Calculated properties

RPBE+D4 predicts that Ti diffusion in bulk Ru (remark: the same calculation in r2SCAN missed its lab check) has a migration barrier of the pair of substitutional Ti and a vacancy on Ru sites of 2.24 eV.